DFT results

formula; symmetry; case; functional; remark; on-site IFC along the stiffest principal axis (rest of the lattice fixed) [eV/Å²]; second-largest eigenvalue of the single-atom Hessian (all other atoms frozen) [eV/Å²]; on-site IFC (softest axis, other atoms fixed) [eV/Å²]
zinc-blende ZnS; F-43m; S on Zn's site, charge 0, C3v symmetry, atom: the defect's S, with 3 S as neighbours; r2SCAN; "the structure may be metastable in r2SCAN; the structure changed as it relaxed; may depend on the cell's size and k-points"; 7.55; 4.17; 4.13
bixbyite yttrium oxide; -; F incorporated on the O sublattice next to Si incorporated on the Y sublattice (F(O)–Si(Y)), charge -1, C1 symmetry, atom: the defect's F, with 3 Y and 1 O as neighbours; r2SCAN; -; 15.7; 4.55; 2.75